Q: What does r²SCAN + T-matrix and Boltzmann transport give for S_{O} in GaInO4Zn [R3m] (RTA at 300 K, 1×10²⁰ cm⁻³ neutral defects on Ga1Zn3-coordinated oxygen sites of the ordered structure) (remark: this method missed its lab check; the real, disordered material conducts heat much less well)?
A: The phonon mean free path (below which 50% of the heat is carried) is 220 nm.